Computed values

We ran r2SCAN molecular dynamics on the recoil ejection of Si(OH) from the surface of Si(100)-(2×1), with one OH and one H on each dimer, and every OH on the same side of the row (kick along the outward normal to the group Si(OH) as a whole, which has 3 Si-Si bonds to the surface and whose Si lies 2.04 Å below the highest atom, 1.18 nm² cell at 0 K, one trajectory after a recoil of 8.674 eV) and found that its peak restoring force F_max on Si(OH) is 4.62 eV/Å, its Δz(Si(OH)) at peak force is 1.14 Å, its polar angle of the Si(OH) flight direction upon escape from the surface is 43 degrees, its lateral kinetic energy of Si(OH) as it clears the surface is 0.53 eV, its kinetic energy of the Si(OH) group about its centre of mass as it comes free is 0.13 eV and its E_kin of the slab at the instant the ejected Si(OH) clears the surface is 0.55 eV.